Calculated properties

Compound, Space group, System, Theory, Remark, Result
gas-phase dissociative electron attachment e⁻ + Ru(CO)2(CNMe) → Ru(CO)2⁻ + CNMe, -, CNMe: methyl isocyanide, ωB97M-V//ωB97X-D3(BJ), not checked against measurements, thermodynamic energy threshold E_thr at 0 K 0.58 eV
"wz-AlN:Ca,Hf with 12.5% Ca and 12.5% Hf as percentages of all cation sites", -, "fully relaxed, single Al36Ca6Hf6N48 SQS, single domain", HSE06 hybrid DFT, not checked against measurements, "stress-form piezoelectric constant (e33) 1.94 C m⁻²; stress-form piezoelectric constant (e31) -0.65 C m⁻²; stress-form piezoelectric constant (e15) -0.28 C m⁻²; e31,f -1.60 C m⁻²"
the reaction Rh(acac)3(g) + 3/2 Al(CH3)3(g) → Rh(s) + 3/2 Al(acac)(CH3)2(g) + 3/2 Hacac(g) + 3/4 C2H4(g), -, "Hacac: acetylacetone (enol), acac: acetylacetonate", optB88-vdW//rev-vdW-DF2, "this method missed its lab check, putting depositions too far uphill", ΔE_el for the reaction -2.83 eV; reaction free energy at 200 °C with each gas at 1 bar -3.79 eV; reaction free energy at 300 °C with each gas at 1 bar -3.98 eV; reaction free energy at 400 °C with each gas at 1 bar -4.16 eV
isolated Al⁰–Br⁰ atom pair, -, "lowest electronic state found, head-on collision, vs. center-of-mass energy", scalar-relativistic r2SCAN, not checked against measurements, apsis of the collision at 1 eV 1.672 Å; apsis of the collision at 3 eV 1.610 Å; apsis of the collision at 10 eV 1.466 Å; apsis of the collision at 30 eV 1.254 Å; apsis of the collision at 100 eV 0.955 Å; apsis of the collision at 300 eV 0.710 Å
"fluorinated anatase TiO2(001), with 4.7 terminal F per nm²", -, "etch step HF(g) → F (on 1 Ti) + H (on 1 O) (HF splitting its H-F bond, starting over Ti and O), 1.28 nm² cell", r2SCAN+rVV10, not checked against measurements; other bonds change too, "reaction energy ΔE for the same dissociation step (most stable product found relative to the isolated reactants, possibly bonded differently than in the equation) -1.06 eV"
β-Si3N4, -, "O at the N position adjacent to O at the N position, lowest formation energy configuration for each q", r2SCAN meta-GGA, not checked against measurements, "lowest principal elastic dipole moment at charge 0 (positive sign: defect expands the lattice) 2.1 eV; intermediate eigenvalue of the elastic dipole tensor in charge state 0 (positive for lattice expansion) 11.6 eV; elastic dipole tensor, max. principal value (q = 0, > 0 for expansion) 20.5 eV"
InGaZnO4 in the amorphous state, -, "O atom (neighbours Ga at 1.86 Å (which has 4 O), Ga at 1.87 Å (4 O), Ga at 2.05 Å (5 O), Zn at 2.17 Å (4 O)), quenched sample no. 7, free of defects", r2SCAN meta-GGA, not checked against measurements; a learned potential made the glass, initial-state ΔBE(O 1s) vs. the O mean in the defect-free film 0.61 eV
LuPtP, P-6m2, r2SCAN structure, PBEsol + Boltzmann transport with a constant mean free path, the same calculation in r2SCAN missed its lab check; the lattice has imaginary phonons at 295 K in one or more functionals, Hall carrier concentration n_H at 295 K (from the magnitude of the mean R_H) 1.99 ×10²² cm⁻³; μ_H(295 K) per nm of mean free path 2.00 cm²/(V s)
clean Mo(110), -, "reaction Mo-[C3H7Si]* + MoO2Cl2 → Mo-MoOCl2(O[C3H7Si])* at a full inhibitor layer of trichloro(propyl)silane (bound by Si(nPr)Cl3 → SiC3H7* + 3 Cl*; 2.0 per nm²), 1.54 nm² periodic slab model", optB88-vdW//r2SCAN+rVV10, not checked against measurements, energy of the adsorbed products relative to the separated reactants -1.30 eV
polar orthorhombic (Pca21) Hf0.5Zr0.5O2 with Te on 3.12% of the cation sites, -, "stress-free, one quasi-random Zr16Hf15TeO64 cell", DFT (PBEsol), not checked against measurements, ε_∞ (mean) 5.43
gas-phase dissociation CHF2CF2CH2F⁻ (in loosely held pieces) → CH2FCF2⁻ (as loosely held pieces) + CHF2, -, "parent molecule: 1,1,2,2,3-pentafluoropropane", ωB97M-V//ωB97X-D3(BJ), not checked against measurements; the ion is at best metastable, D(0 K) 1.76 eV
"methyl-terminated amorphous SiO2 with residual OH (2.8 Si-CH3 and 1.4 OH per nm²), a model of SiOCH", -, "reaction O-[C3H9Si]* + Ru(EtCp)2 → O-Ru(EtCp)* + [C3H9Si]EtCp (Ru(EtCp)2 = bis(ethylcyclopentadienyl)ruthenium) at a full inhibitor layer of (dimethylamino)trimethylsilane (bound by SiMe3(NMe2) + H* → SiC3H9* + C2H7N; 0.7 per nm²), 1.45 nm² periodic slab model", r2SCAN+rVV10, "not checked against measurements; a higher saddle may lie on the way; from a constrained structure, not a true saddle; one patch of a glass that a learned potential made; the slab may have a lower form", apparent barrier (transition state vs. separated reactants) 3.09 eV; reaction barrier from the adsorbed state 3.81 eV
4H-SiC(0001) with one Si–OH bond at every outermost Si atom, -, "band of the bend of OH bonded to Si (the lower in wavenumber of 2 such; 11 modes per cell), slab model with a cell area of 1.0 nm²", r2SCAN+rVV10, an idealized termination, intensity-weighted band centre (harmonic) 1000 1/cm; ω_harm (D in place of H) 759 1/cm
"amorphous multicomponent oxide with In, Ga and Zn cations in a mole ratio of 2:1:1", -, "Ga atom (with a share of the trapped electrons; neighbours O at 1.86, 1.91 and 1.97 Å; nearest metal Ga at 2.63 Å; 1.52 Å from the defect) at an O vacancy (charge 0; the missing O was bonded to 2 Ga and 1 Zn; nearest metals Ga at 1.4 Å, Ga at 1.5 Å, Zn at 2.1 Å, Ga at 2.8 Å and Ga at 3.7 Å)", r2SCAN meta-GGA, not checked against measurements; a learned potential made the glass; with the core hole its sign may differ, "initial-state ΔBE(Ga 1s) vs. the Ga mean in the defect-free film 0.28 eV; Ga 1s binding energy shift without final-state effects, relative to the same atom in the absence of the defect 0.17 eV"
F–P bond scission of PF* to F* + P* over the Al/Ir termination of IrAl(110), -, -, harmonic transition-state theory on r2SCAN+rVV10//rev-vdW-DF2, the same calculation in rev-vdW-DF2 missed its lab check on barriers; an adsorbate has partly split; the saddle has no imaginary mode on a rigid slab; the saddle is mainly another motion than the bond's breaking, log10 of the forward rate coefficient in s⁻¹ at 200 °C 11.9; log10 of the forward rate coefficient in s⁻¹ at 300 °C 12.1; log10 of the forward rate coefficient in s⁻¹ at 400 °C 12.2
w-Al0.67Sc0.33N:Gd with Gd at 12.5% of cation sites, -, "no applied stress, one quasirandom Al26Sc16Gd6N48 supercell, single-domain homogeneous reversal by way of the h-BN-type structure", DFT-LDA, -, half of the polarisation reversal 2P_s along the c-axis 94.1 μC cm⁻²
ZnF_ads → Zn_ads + F_ads on the (111) surface of iridium, -, -, rev-vdW-DF2, this method missed its lab check, "intrinsic activation energy of the surface step, from the adsorbed reactant 0.79 eV"
isolated Fe⁰–Pd⁰ atom pair, -, "lowest electronic state found, head-on collision, vs. center-of-mass energy", scalar-relativistic Hartree-Fock, not checked against measurements, apsis of the collision at 1 eV 1.985 Å; apsis of the collision at 3 eV 1.821 Å; apsis of the collision at 10 eV 1.585 Å; apsis of the collision at 30 eV 1.333 Å; apsis of the collision at 100 eV 1.042 Å; apsis of the collision at 300 eV 0.812 Å
reaction of H3O⁺(aq) with the ZrO2 model cluster ZrF3-OZr(OH)3 that hydrolyzes the Zr–O bond, -, "3 extra explicit H2O, [etchant] = 1 M, hydrolysis pathway", PBE0-D3(BJ)/SMD//B3LYP-D4, "this method missed its lab check; the change with temperature is unreliable; the metal has fewer neighbors than in many solids, so may react far more easily than its film; the metal may hold too few waters; ωB97M-V's barriers on metals are below measured ones; forms with a further bridge, which can be much lower, were left out", log10 of the pseudo-first-order Eyring rate constant per bond in s⁻¹ at 80 °C and 1 mol/L etchant 6.0; log10 of the pseudo-first-order Eyring rate constant per bond in s⁻¹ at 160 °C and 1 mol/L etchant 7.5
gas-phase dissociative electron attachment e⁻ + Ir(hfac) → Ir⁻ + hfac, -, hfac: hexafluoroacetylacetonato, r2SCAN-D4//ωB97X-D3(BJ), not checked against measurements, thermodynamic energy threshold E_thr at 0 K 2.15 eV
beta-LiAl, -, "single-crystalline, specularity parameter p = 0, average over crystal orientations", RPBE + a Boltzmann size-effect model, not checked against measurements; its bulk resistivity comes from a calculation that missed its lab check, 295 K resistivity of a 5 nm-thick film 68.1 μΩ-cm; 295 K resistivity of a 10 nm-thick film 52.4 μΩ-cm; 295 K resistivity of a 20 nm-thick film 43.8 μΩ-cm; 295 K resistivity of a 50 nm-thick film 38.5 μΩ-cm
scission of surface-bound CHC into surface-bound CH and a carbon adatom on the Si termination of NiSi2(111), -, -, harmonic transition-state theory on RPBE//rev-vdW-DF2, the surface itself rearranges, "log10 of the forward rate coefficient in s⁻¹ at 200 °C -12.4; log10 of the forward rate coefficient in s⁻¹ at 300 °C -8.0; log10 of the forward rate coefficient in s⁻¹ at 400 °C -4.9; log₁₀(k_−1/s⁻¹), reverse step, per site with θ = 1 for each reacting adsorbate, T = 300 °C 2.8"
gaseous NiPr2⁻, -, "singlet, anion of: diisopropylaminyl radical", ωB97X-D3(BJ), -, zero-point energy E_ZP 5.147 eV
gaseous SnOBr2, -, name: dibromooxotin, ωB97X-D3(BJ), -, Hirshfeld atomic charge of Sn 0.64 e; Hirshfeld atomic charge of O -0.46 e; q_Hirshfeld per Br atom -0.09 e